transition-state theory on HSE06-D3(BJ)//r2SCAN+rVV10 gives the etch step *Ga + *AsH2 + HF(g) → *Ga-F + AsH3(g) (HF turning AsH2 into AsH3; once the site has reacted with 2 HF) on clean GaAs(110) surface (1.35 nm² cell) (remark: not checked against measurements; the products lie above the transition state) a log10 of the reaction rate per free site in s⁻¹ from the gas phase at 1 Torr and 600 °C of 4.3.